Calculated properties

Crystal & Symmetry & Method & Result \\
\hline
Ti2Ni9Si & R-3m & r2SCAN & formation enthalpy -0.41 eV/atom \\
tetragonal Sr2N2Se & I4_1/amd, tetragonal & r2SCAN & formation enthalpy -1.31 eV/atom \\
ZnCoO2 & P3m1 & r²SCAN+U & maximum local magnetic moment 2.47 μB; J_s 0.00 T; energy advantage of parallel spin alignment over the best alternative arrangement -46 meV per magnetic atom \\
monoclinic Cu5MoO4 & C2/c, monoclinic & r2SCAN & formation enthalpy -0.81 eV/atom \\
monoclinic tellurium(II) oxide & P2_1, monoclinic & r²SCAN+rVV10 & net magnetic moment μ 0.00 Bohr magnetons per atom \\
rhombohedral Y4GaN5 & R-3m, rhombohedral & r2SCAN & density 5.40 g/cm3; decomposition energy (negative if stable) 259 meV atom⁻¹; cohesive energy 5.77 eV/atom \\
orthorhombic TaMoSe4 & Pmmn, orthorhombic & r²SCAN+rVV10 & density 7.63 g/cm3; cohesive energy 5.03 eV/atom \\
rhombohedral Nb8V3N12 & R-3m, rhombohedral & r2SCAN & formation enthalpy -1.26 eV/atom \\
tetragonal Cu2MgSiTe4 & I-4, tetragonal & r²SCAN+rVV10 & volume 27.4 A^3/atom \\
hexagonal LaCo4B & P6/mmm, hexagonal & r2SCAN & bulk modulus B 138 GPa \\
orthorhombic Cr3BS6 & Pnma, orthorhombic & r²SCAN+rVV10 & net magnetic moment μ 0.00 Bohr magnetons per atom \\
tetragonal Cs2BeO2 & I4/mmm, tetragonal & r2SCAN & density 4.18 g/cm3; cohesive energy 4.03 eV/atom \\
monoclinic Bi2B9S9 & P2/m, monoclinic & r²SCAN+rVV10 & formation enthalpy -0.43 eV/atom \\
Ru3B4 & P63/mmc & revTPSS & formation enthalpy -0.35 eV/atom \\
triclinic vanadium(IV) telluride & P-1, triclinic & r²SCAN+rVV10 & maximum local magnetic moment 2.29 μB; J_s 0.29 T; modulus of the electron spin polarization P(E_F) 15 %; energy advantage of parallel spin alignment over the best alternative arrangement 41.7 meV per magnetic atom \\
MgSbTe & R3m & r²SCAN+rVV10 & volume 32.4 A^3/atom \\